Within transition-state theory on ωB97M-V//r2SCAN+rVV10, the reaction O-H* + Ru(PhEt)(Et-chd) → O-Ru(Et-chd)(PhEt·H)* (Ru(PhEt)(Et-chd) = (1-ethyl-1,4-cyclohexadiene)(ethylbenzene)ruthenium) on amorphous SiO₂ surface with an OH density of 4.1 nm⁻² (1.45 nm² supercell, gas pressure 10 Pa) (remark: r2SCAN+rVV10 missed its lab check on sticking probabilities; a lower path may exist; an approximate top, which may be no true saddle; one patch of a glass that a learned potential made; the adsorbed and transition states count from slightly different forms of the surface; the product can fall back, so it assumes a further step that takes 1 s; the slab has a lower form; with estimated vibrations) is found to have a log10 of the site-normalized net reaction rate in s⁻¹ at 150 °C, with competing channels neglected of -5.4, a log10 of the site-normalized net reaction rate in s⁻¹ at 250 °C, with competing channels neglected of -6.9, a log10 of the site-normalized net reaction rate in s⁻¹ at 350 °C, with competing channels neglected of -8.3 and a log10 of the site-normalized net reaction rate in s⁻¹ at 450 °C, with competing channels neglected of -9.3.

Within transition-state theory on r2SCAN+rVV10, the reaction N-H* + HfCp2Me2 → N-Hf(C5H5)2Me* + CH4 (HfCp2Me2 = bis(cyclopentadienyl)dimethylhafnium) at a full inhibitor layer of acetylacetone (enol) (bound by Hacac + NH2* → C5H7O2* + NH3; 3.4 per nm²) on amorphous Si₃N₄ film surface with NH₂ and NH site densities of 4.3 and 4.3 nm⁻², respectively (1.16 nm² supercell, gas pressure 10 Pa) (remark: not checked against measurements; from a constrained structure, not a true saddle; its edge-sharing tetrahedra may be unusually reactive; one patch of a glass that a learned potential made; the final products' energy is unknown; the slab has a lower form; with estimated vibrations) is found to have a log10 of the site-normalized net reaction rate in s⁻¹ at 150 °C, with competing channels neglected of -90.8, a log10 of the site-normalized net reaction rate in s⁻¹ at 250 °C, with competing channels neglected of -74.0 and a log10 of the site-normalized net reaction rate in s⁻¹ at 350 °C, with competing channels neglected of -62.6.

Within transition-state theory on r2SCAN+rVV10, the reaction Hf(NEtMe)4 → C12H31HfN4* + H* (by C-H scission; Hf(NEtMe)4 = tetrakis(ethylmethylamido)hafnium) at a full inhibitor layer of bis(dimethylamino)dimethylsilane (bound by SiMe2(NMe2)2 → SiC6H17N2* + ½ H2; 1.9 per nm²) on clean Ru(0001) surface (1.57 nm² supercell, gas pressure 10 Pa) (remark: not checked against measurements; assumes that the H is carried off; the inhibitors move aside, over an unknown barrier; with estimated vibrations) is found to have a log10 of the site-normalized net reaction rate in s⁻¹ at 150 °C, with competing channels neglected of -10.1, a log10 of the site-normalized net reaction rate in s⁻¹ at 250 °C, with competing channels neglected of -9.5 and a log10 of the site-normalized net reaction rate in s⁻¹ at 350 °C, with competing channels neglected of -9.1.

Within transition-state theory on r2SCAN+rVV10, the reaction Hf(NEtMe)4 → C12H31HfN4* + H* (by C-H scission; Hf(NEtMe)4 = tetrakis(ethylmethylamido)hafnium) at a full inhibitor layer of bis(dimethylamino)dimethylsilane (bound by SiMe2(NMe2)2 → SiC4H12N* + C2H6N*; 1.3 per nm²) on clean W(110) surface (1.48 nm² supercell, gas pressure 10 Pa) (remark: not checked against measurements; a product has no bond to the surface, and might desorb; an unconfirmed saddle; assumes that the H is carried off; with estimated vibrations) is found to have a log10 of the site-normalized net reaction rate in s⁻¹ at 150 °C, with competing channels neglected of -15.6, a log10 of the site-normalized net reaction rate in s⁻¹ at 250 °C, with competing channels neglected of -14.0 and a log10 of the site-normalized net reaction rate in s⁻¹ at 350 °C, with competing channels neglected of -12.9.

Within transition-state theory on ωB97M-V//r2SCAN+rVV10, the reaction OH* + benzotriazole → C6H4N3* + H2O on amorphous HfO₂ surface with an OH density of 6.7 nm⁻² (1.19 nm² supercell, gas pressure 10 Pa) (remark: r2SCAN+rVV10 missed its lab check on sticking probabilities; a lower path may exist; one patch of a glass that a learned potential made; other bonds change too; the product can fall back, so it assumes a further step that takes 1 s) is found to have a log10 of the site-normalized net reaction rate in s⁻¹ at 150 °C, with competing channels neglected of -4.4, a log10 of the site-normalized net reaction rate in s⁻¹ at 250 °C, with competing channels neglected of -3.2, a log10 of the site-normalized net reaction rate in s⁻¹ at 350 °C, with competing channels neglected of -2.0 and a log10 of the site-normalized net reaction rate in s⁻¹ at 450 °C, with competing channels neglected of -1.3.